First-principles data

Compound & Symmetry & Case & Theory & Result \\
\hline
Be$_2$H$_3$BO$_5$ & #1 & two-dimensional structure, 1 layer & r2SCAN+D3(BJ) & vertical height h between the lowest and highest atoms 5.027 Å; lattice constant a 4.243 Å; b 4.338 Å \\
BiSbSeTe$_2$ & - & Br$_\text{Te}$ (next to 3 Bi) in a sheet, 25% Br & DFT-r2SCAN & vertical height h between the lowest and highest atoms 6.928 Å; mean dopant-site bond length (CN = 3) 3.066 Å; relative variation of the area per atom 4.432 % \\